PBEsol+SOC run on FeCd2 in Cmcm finished: density of states within about 0.2 eV of the Fermi level = 0.538 states/eV per atom, largest spin moment on one atom = 2.627 μB, largest orbital moment on one atom, in size = 0.078 μB
DFT-HSE06 run on RuSn2 in I4/mcm, +1% biaxial strain in the (110) plane finished: density of states within about 0.2 eV of the Fermi level = 0.464 states/eV per atom, energy relative to the unstrained cell = 3.087 meV/atom, mean in-plane stress, positive in tension = 2.570 GPa
LDA+SOC run on CaYS2 in P4/mmm finished: density of states within about 0.2 eV of the Fermi level = 0.281 states/eV per atom, mean Fermi velocity = 8.041 10⁵ m/s
DFT (LDA) run on Ir2RhCu in Pmm2, constrained to the Ir2RhPt lattice finished: density of states within about 0.2 eV of the Fermi level = 1.139 states/eV per atom, mean Fermi velocity = 3.182 10⁵ m/s